{"formula": "orthorhombic Pd₅Ni₄", "sg": "Immm, orthorhombic", "case": "[100] axis strained uniaxially by +2%", "xc": "r²SCAN", "net magnetic moment [μB/atom]": 0.59}
{"formula": "hexagonal FeB₂", "sg": "P6/mmm, hexagonal", "xc": "GGA-PBEsol", "net magnetic moment [μB/atom]": 0.21}
{"formula": "tetragonal Ti₃Co₂Cu₂", "sg": "I4/mmm, tetragonal", "case": "at 12 GPa", "xc": "GGA-PBEsol", "remark": "doubtful", "net magnetic moment [μB/atom]": 0.00}
{"formula": "trigonal Ba₂SrFe₃O₉", "sg": "P-3m1, trigonal", "xc": "r²SCAN", "net magnetic moment [μB/atom]": 0.80}
{"formula": "Mn5Co6Si", "sg": "Immm", "xc": "GGA-PBEsol", "net magnetic moment [μB/atom]": 1.74}
{"formula": "trigonal RuAgF₆", "sg": "P-31c, trigonal", "case": "at 10 GPa", "xc": "r²SCAN", "net magnetic moment [μB/atom]": 0.38}
{"formula": "Cu2CrSiSe4", "sg": "Pmn21", "case": "+1.2% biaxial strain in the (100) plane", "xc": "r²SCAN", "net magnetic moment [μB/atom]": 0.50}
{"formula": "tetragonal CuNi₂In", "sg": "I-4m2, tetragonal", "case": "at the lattice parameters of PtNi₂In", "xc": "r²SCAN", "net magnetic moment [μB/atom]": 0.00}
{"formula": "Hf2MnNi3", "sg": "R-3m", "xc": "GGA-PBEsol", "net magnetic moment [μB/atom]": 0.40}
{"formula": "orthorhombic Co₂Ni₃", "sg": "Immm, orthorhombic", "xc": "r²SCAN", "remark": "doubtful", "net magnetic moment [μB/atom]": 1.16}
{"formula": "orthorhombic CoTiO₃", "sg": "Pnma, orthorhombic", "case": "at the lattice parameters of MnTiO₃", "xc": "r²SCAN", "net magnetic moment [μB/atom]": 0.60}
{"formula": "NpRh2Ge2", "sg": "I4/mmm", "case": "+4.5% uniaxial strain along [001], other dimensions held", "xc": "GGA-PBEsol", "net magnetic moment [μB/atom]": 0.85}